[LDA against the same mixture] cubic Laves phase YCo2, compare: mixture: ΔE_LDA vs. competing-phase mixture = -52 meV atom⁻¹
[LDA against the same mixture] palmierite-type Ba3Nb2O8, compare: mixture: ΔE_LDA vs. competing-phase mixture = 74 meV atom⁻¹
[LDA against the same mixture] CsBrO4 in I41/amd, compare: mixture: ΔE_LDA vs. competing-phase mixture = 169 meV atom⁻¹
[LDA against the same mixture] Al3B2P3O12(PO4)2 in I-4, compare: mixture: ΔE_LDA vs. competing-phase mixture = 31 meV atom⁻¹
[LDA against the same mixture] Zn2BeCrN4 in I-4, compare: mixture: ΔE_LDA vs. competing-phase mixture = 12 meV atom⁻¹
[LDA against the same mixture] CaZrTeO6 in P312, compare: mixture: ΔE_LDA vs. competing-phase mixture = 60 meV atom⁻¹
[LDA against the same mixture] PbHfO3 in R3c, compare: mixture: ΔE_LDA vs. competing-phase mixture = 21 meV atom⁻¹
[LDA against the same mixture] kesterite Na2ZnSnS4, compare: mixture: ΔE_LDA vs. competing-phase mixture = 59 meV atom⁻¹
[LDA against the same mixture] LiO3 in Imm2, compare: mixture: ΔE_LDA vs. competing-phase mixture = 49 meV atom⁻¹
[LDA against the same mixture] Cs2SrF4 in I4/mmm, compare: mixture: ΔE_LDA vs. competing-phase mixture = 39 meV atom⁻¹
[LDA against the same mixture] Y2Th5O13 in P1, compare: mixture: ΔE_LDA vs. competing-phase mixture = 67 meV atom⁻¹
[LDA against the same mixture] LiCu3O4 in Pm-3n, compare: mixture: ΔE_LDA vs. competing-phase mixture = 3 meV atom⁻¹